Computed values

r²SCAN ΔSCF predicts that Li on Al's site next to Y on Al's site in wurtzite AlN [P63mc] (charge -2, atom: Li with 4 N at 1.99 to 2.12 Å, part of the defect) (remark: such values missed their lab check, which had only other elements) has a Li 1s BE shift referenced to the lithium-on-aluminum defect with charge -2 of 0.08 eV, a Li 1s initial-state CLS vs. Li_Al (q = -2) of 0.14 eV and a final-state relaxation contribution to the Li 1s BE shift (reference: Li on the Al sublattice at charge -2) of -0.06 eV.
HSE06 ΔSCF on r²SCAN geometries gives Cl on O's site next to Li on Ga's site in beta-Ga2O3 [C2/m] (charge -1, on the Ga site with 4 O at 1.84 to 1.87 Å and the O site with 3 Ga at 1.84 to 1.94 Å, atom: Li with 3 O at 1.81 to 1.85 Å and 1 Cl at 2.28 Å, part of the defect) (remark: such values missed their lab check, which had only other elements) a Li 1s BE shift referenced to the lithium-on-gallium defect with charge -2 of -0.17 eV.
r²SCAN ΔSCF predicts that the P_N–Li_i center in alpha-GaN (charge +1, atom: Li with 3 N at 1.98 to 1.99 Å, 6 Ga at 2.34 to 2.45 Å and 1 P at 2.54 Å, part of the defect) (remark: such values missed their lab check, which had only other elements) has a Li 1s BE shift referenced to the lithium-on-gallium defect with charge -2 of 3.85 eV, a Li 1s initial-state CLS vs. Li_Ga (q = -2) of 4.34 eV and a final-state relaxation contribution to the Li 1s BE shift (reference: Li on the Ga sublattice at charge -2) of -0.49 eV.